DFT results

## α-cristobalite SiO2(101) slab bearing 4.9 single silanols (≡Si-OH) per square nanometer of surface, band of the O-H stretch of weakly hydrogen-bonded OH bonded to Si (2 modes per cell) at the reacting site before the step Zn-O-H* + HfCl4 → Zn-O-HfCl3* + HCl (earlier: ZnMe2 binds at O-H and loses Me as CH4, then H2O replaces the grafted group's Me with OH, releasing CH4), A_cell = 1.6 nm²
r2SCAN+rVV10 results
remark: such values missed their lab check in r2SCAN+rVV10
lower end of the band's harmonic frequency range: 3681 cm^-1
harmonic wavenumber of the highest mode in the band: 3703 cm^-1

## P substituting for Co at the coincidence interface of Si-terminated CoSi2(111) with Ru(0001), one solute atom per 0.86 nm², matched at 7:13 surface cells, rotated by 5.2°, Ru strained by 2% and 2%
GGA-PBEsol results
remark: the same calculation in r2SCAN missed its lab check; an idealized interface, with no sites tried inside the Ru; the conductor would break within itself first
Rice-Wang change in work of separation per solute atom, solute on the Ru fracture surface (negative if embrittling): -1.49 eV

## amorphous Ga-Zn oxide (Ga:Zn = 5:1), O atom (bonded to 1 Ga and 2 Zn; 3.44 Å from the defect) at interstitial H (charge -1; as H on metal; nearest metals Ga at 1.7 Å, Ga at 1.8 Å, Ga at 2.8 Å, Ga at 3.0 Å and Ga at 3.6 Å)
r²SCAN results
remark: not checked against measurements; a learned potential made the glass; usually not the lowest form at this charge; includes a lasting rearrangement of the glass; without the cell's charged background, about 0.2 eV higher per unit of positive charge; with the core hole its sign may differ
initial-state O 1s core-level shift (CLS) from the mean O binding energy in the defect-free film: -0.49 eV
initial-state O 1s core-level binding energy shift relative to the same atom in the defect-free structure: -0.07 eV

## MoN (molybdenum mononitride) in Pnma, orthorhombic, C interstitial defect (C_{i}), minimum-energy position, for CH4 decomposing to dissolved C and free H2
r2SCAN+rVV10 on rescaled r2SCAN geometries results
remark: not checked against measurements; the defect's cell may have distorted, which slightly raises its energy
solution energy without ZPE correction: 4.61 eV
solution energy with zero-point vibrational energy (ZPVE) evaluated at the r2SCAN level: 4.05 eV

## Si–Si bond cleavage in the silicon cluster model Si(SiH3)3-SiH3 by HF2⁻ in the presence of NH4⁺ in aqueous solution, reactants plus 3 explicit H2O, preformed etchant complex conc. 1 M, direct non-adduct route
ωB97M-V/SMD//B3LYP-D4 results
remark: this method missed its lab check
electronic part (gas phase) of the Gibbs activation barrier at 25 °C: 102.0 kJ/mol
continuum solvation contribution to ΔG‡ at 25 °C: -24.3 kJ/mol
vibrational zero-point term in the activation Gibbs energy at T = 25 °C: 3.3 kJ/mol
ΔH‡_thermal (25 °C, excl. ZPE): 0.6 kJ/mol
entropy correction (-TΔS) to the Gibbs activation energy at 25 °C: 54.1 kJ/mol

## pristine Si0.5Ge0.5(100) with buckled dimers in a p(2×2) arrangement, surface Si atom (bonded to 2 Si and Ge, and to F of the adsorbate; 0.4 Å below the adsorbate-free surface's top heavy atom) beside reacted ClF3 (split into Cl (on Ge) and 3 × F (on Si)), surface concentration Γ = 0.82 nm⁻²
r2SCAN+rVV10 results
remark: one random arrangement of the alloy; other products may be lower
bond length d(Si-Si): 2.37 Å
Si-Ge bond distance: 2.53 Å
bond length between surface Si and adsorbate F: 1.61 Å

## Sn:Hf0.5Zr0.5O2 in the antipolar Pbca phase, 6.25 cation% Sn, epitaxially strained to the (001) plane of the polar phase at 0% biaxial strain, in its own lowest-energy orientation, single Hf15Zr15Sn2O64 SQS
GGA-PBEsol results
remark: not checked against measurements
theoretical band gap (counting any defect levels): 3.72 eV

## diffusion of the pair of substitutional S and a vacancy on Cu sites along the Σ5 (310)[001] symmetric tilt grain boundary in θ-CuAl2
r²SCAN results
remark: not checked against measurements; the defect's lowest form includes an antisite, and might come apart; a path might leave an antisite behind; a lower path may exist
activation energy for migration along [1-30]: 2.78 eV
migration barrier along the easiest direction, referenced to bulk: 0.15 eV
migration barrier in the easiest direction minus the bulk's, plus the segregation energy: -0.64 eV

## solid In(C4H10NO)(Me)2 (C4H10NO has SMILES CNCCC[O-]), molecular crystal, space group P21, 2 formula units per primitive cell, hypothetical packing copied from the Ga analogue
PBE0-D4//rev-vdW-DF2 results
remark: the same calculation in rev-vdW-DF2 missed its lab check on differences between like compounds; melting and decomposition are ignored; this method overstates metal-organics' vapor pressures, on average over tenfold; the real compound may be bridged, and far less volatile
log₁₀[p_vap(100 °C)/Pa]: 1.0

## reconstructed β-Si3N4(0001) without any termination, one impact of a neutral 5 eV O atom, perpendicular impact, aimed 1.78 Å laterally from a N atom 0.8 Å beneath the top and 0.46 Å from a Si atom 1.9 Å beneath the top, 0 K slab, at the instant of greatest force on the projectile
r2SCAN+rVV10 on r2SCAN geometries results
remark: not checked against measurements; one trajectory, not a mean
potential energy with respect to the substrate at rest and the projectile at infinite separation: 3.39 eV

## hydroxylated α-Al2O3(0001) surface with 15.3 bridging OH groups per nm², surface O atom (bonded to H, and to Mo of the adsorbate; donating an H bond to O; 0.9 Å above the adsorbate-free surface's top heavy atom) beside reacted MoCl5 (turned into Cl5HMoO (with OH from the slab, with no bond to the surface)), surface concentration Γ = 0.73 nm⁻²
HSE06 ΔSCF on r2SCAN+rVV10 geometries results
remark: its lab check passed, but had no case like this; other products may be lower
binding energy Eb of the oxygen 1s level with respect to the vacuum level of the surface without adsorbates (calibrated to one measured line): 535.47 eV
O 1s chemical shift referenced to the substrate's own O 1s line: 1.31 eV

## gas-phase conversion of VOCl3 to VO(CH3O)Cl2 via protonolysis by CH3OH with release of HCl
transition-state theory with Eckart tunneling on PBE0-D3(BJ)//ωB97X-D3(BJ) results
remark: the same calculation in ωB97M-V missed its lab check on rates
log10(k∞/cm³ molecule⁻¹ s⁻¹) at 100 °C: -18.7
log10(k∞/cm³ molecule⁻¹ s⁻¹) at 200 °C: -17.7
log10(k∞/cm³ molecule⁻¹ s⁻¹) at 300 °C: -17.1
log10(k∞/cm³ molecule⁻¹ s⁻¹) at 400 °C: -16.6